Within optB88-vdW//r2SCAN+rVV10, H2 adsorbed on Cu2O(100) with 5.6 bridging OH per nm² (a model of copper's native oxide), carrying the product of CoCp(CO)2 → C7H4CoO2* + H* (by C-H scission) (1.43 nm² cell) (remark: not checked against measurements; the precursor's own reaction is doubtful) is found to have a molecular adsorption energy (negative if bound) of -0.12 eV. Tetrakis(dimethylamido)hafnium adsorbed on a full inhibitor layer of isopropanol (bound by iPrOH + OH* → C3H7O* + H2O; 5.0 per nm²) on a-HfO2 (6.7 OH/nm²) (1.19 nm² of surface per supercell) was studied in rev-vdW-DF2//r2SCAN+rVV10 (remark: not checked against measurements; one patch of a glass that a learned potential made), where its molecular adsorption energy (negative if bound) equals -0.63 eV. Within HSE06-D3(BJ)//r2SCAN+rVV10, bis(ethylcyclopentadienyl)ruthenium adsorbed on a full inhibitor layer of (dimethylamino)trimethylsilane (bound by SiMe3(NMe2) + H* → SiC3H9* + C2H7N; 2.8 per nm²) on OH-covered wurtzite CoO(0001) (5.7 bridging OH/nm²) as a model for the native oxide on Co (1.40 nm² of surface per supercell) (remark: not checked against measurements) is found to have a molecular adsorption energy (negative if bound) of -0.65 eV. Within optB88-vdW//r2SCAN+rVV10, bis(hexafluoroacetylacetonato)copper adsorbed on methyl-functionalized amorphous SiO2 (model of SiOCH) with 2.8 Si-CH3/nm² and 1.4 OH/nm² (2.90 nm² of surface per supercell) (remark: not checked against measurements; one patch of a glass that a learned potential made; the slab may have a lower form) is found to have a molecular adsorption energy (negative if bound) of -1.50 eV. Bis(1-dimethylamino-2-propoxo)copper adsorbed on a full inhibitor layer of aniline (bound by aniline → C6H6N* + ½ H2; 4.5 per nm²) on bare TiN(100) slab (1.78 nm² of surface per supercell) was studied in r2SCAN+rVV10 (remark: not checked against measurements; its electronic state is in doubt), where its molecular adsorption energy (negative if bound) equals -0.76 eV. Bis(1-dimethylamino-2-propoxo)copper adsorbed on clean copper (111) surface (1.48 nm² of surface per supercell) was studied in r2SCAN+rVV10 (remark: a lower, reacted state exists), where its molecular adsorption energy (negative if bound) equals -2.65 eV. Tricarbonyl(trimethylenemethane)ruthenium adsorbed on a full inhibitor layer of ethanol (bound by EtOH + OH* → C2H5O* + H2O; 4.5 per nm²), less one molecule per cell, on hydroxylated monoclinic ZrO2 (-111) surface with a bridging OH density of 4.5 nm⁻² (1.33 nm² of surface per supercell) was studied in ωB97M-V//r2SCAN+rVV10 (remark: not checked against measurements), where its molecular adsorption energy (negative if bound) equals -0.91 eV. Within optB88-vdW//r2SCAN+rVV10, WF6 adsorbed on a full inhibitor layer of butanethiol (bound by BuSH → C4H9S* + ½ H2; 6.1 per nm²) on clean tungsten (110) surface (1.48 nm² of surface per supercell) (remark: not checked against measurements; the adsorbed precursor is ionized, so this holds only at about one per cell) is found to have a molecular adsorption energy (negative if bound) of -0.94 eV. Tricarbonyl(cycloheptatriene)molybdenum adsorbed on a full inhibitor layer of acetic acid (bound by AcOH → C2H3O* + O* + ½ H2; 3.9 per nm²), less one molecule per cell, on clean molybdenum (110) surface (1.54 nm² of surface per supercell) was studied in rev-vdW-DF2//r2SCAN+rVV10 (remark: not checked against measurements), where its molecular adsorption energy (negative if bound) equals -1.49 eV. Within HSE06-D3(BJ)//r2SCAN+rVV10, MoO2Cl2 adsorbed on hydroxylated (0001) surface of hexagonal La2O3 with 10.0 OH groups per nm² (1.20 nm² of surface per supercell) (remark: not checked against measurements; includes a surface proton's move; the slab has a lower form; the surface has many forms, and lower ones may exist) is found to have a molecular adsorption energy (negative if bound) of -3.30 eV. Within ωB97M-V//r2SCAN+rVV10, (cyclopentadienyl)tris(dimethylamido)hafnium adsorbed on a full inhibitor layer of butanoic acid (bound by nPrCOOH + NH2* → C4H7O2* + NH3; 4.3 per nm²), less one molecule per cell, on amorphous Si3N4 with surface densities of 4.3 NH2 and 4.3 NH per nm² (1.16 nm² of surface per supercell) (remark: not checked against measurements; one patch of a glass that a learned potential made; the slab has a lower form) is found to have a molecular adsorption energy (negative if bound) of -1.04 eV. Bis(ethylcyclopentadienyl)ruthenium adsorbed on a full inhibitor layer of aniline (bound by aniline + OH* → C6H6N* + H2O; 4.3 per nm²) on a-InGaZnO4 (6.9 OH/nm²) (1.16 nm² of surface per supercell) was studied in HSE06-D3(BJ)//r2SCAN+rVV10 (remark: not checked against measurements; one patch of a glass that a learned potential made; the slab has a lower form), where its molecular adsorption energy (negative if bound) equals -0.82 eV. MoCl5 adsorbed on clean ruthenium (10-10) surface (0.92 nm² of surface per supercell) was studied in RPBE//r2SCAN+rVV10 (remark: not checked against measurements; its electronic state is in doubt; r2SCAN+rVV10's magnetism here may be an artefact), where its molecular adsorption energy (negative if bound) equals -4.65 eV. H2O adsorbed on a full inhibitor layer of 3-hexyne (bound by hexyne + H* → C6H11*; 2.7 per nm²) on amorphous WO3 with 4.1 × 10¹⁴ OH/cm² (model of W native oxide) (1.46 nm² of surface per supercell) was studied in optB88-vdW//r2SCAN+rVV10 (remark: r2SCAN+rVV10 missed its lab check on layers' densities and losses; one patch of a glass that a learned potential made), where its molecular adsorption energy (negative if bound) equals -0.46 eV. Within r2SCAN+rVV10, methoxo(methyl)bis(methylcyclopentadienyl)hafnium adsorbed on amorphous Al2O3 surface with 7.2 F atoms per nm² (2.22 nm² of surface per supercell) (remark: not checked against measurements; one patch of a glass that a learned potential made; the slab has a lower form) is found to have a molecular adsorption energy (negative if bound) of -2.22 eV. Bis(ethylcyclopentadienyl)ruthenium adsorbed on a full inhibitor layer of butanethiol (bound by BuSH → C4H9S* + H*; 2.5 per nm²), less one molecule per cell, on bare TiC(100) slab (1.21 nm² of surface per supercell) was studied in optB88-vdW//r2SCAN+rVV10 (remark: not checked against measurements), where its molecular adsorption energy (negative if bound) equals -1.40 eV. H2 adsorbed on AlN(0001), with NH2 on three in four of the top Al atoms and NH3 on the rest, carrying the product of Ru(PhEt)(Et-chd) → Ru(PhEt)* + Et-chd (1.00 nm² of surface per supercell) was studied in r2SCAN+rVV10 (remark: not checked against measurements; includes a rearrangement of the surface; the polar slab has an unscreened field; the precursor's own reaction is doubtful), where its molecular adsorption energy (negative if bound) equals -0.09 eV. Bis(ethylcyclopentadienyl)ruthenium adsorbed on a full inhibitor layer of butanethiol (bound by BuSH → C4H9S* + ½ H2; 6.5 per nm²) on bare NiAl(110) slab (0.92 nm² of surface per supercell) was studied in rev-vdW-DF2//r2SCAN+rVV10 (remark: not checked against measurements; crowded by its periodic images), where its molecular adsorption energy (negative if bound) equals -0.65 eV.